Simulation summary

Within PBEsol ΔSCF on r2SCAN+rVV10 geometries, a surface Cu atom (bonded to 2 O, and to C and Mo of the adsorbate; 0.8 Å below the adsorbate-free surface's top heavy atom) beside intact adsorbed Mo(CO)6 on pristine Cu2O(111) (coverage 0.81 per nm²) (remark: its lab check passed, but had no case like this; another termination may be more stable; the surface is metastable, as it has a lower form; partly dissociated, with a bond stretched by over 18%; includes a rearrangement of the slab; a bond of the surface opens; less sure for a transition metal in a compound) is found to have a ΔE_B(Cu 2p3/2) relative to the substrate line of 0.14 eV.